Simulation summary

tin(IV) selenide [Fd$\bar{3}$m, cubic], (001) surface, thickness t = 11.1 Å by HSE06@PBE → ionization potential 6.2 eV
chalcopyrite copper gallium selenide, (110) surface, thickness t = 6.0 Å by PBE → ionization potential 5.3 eV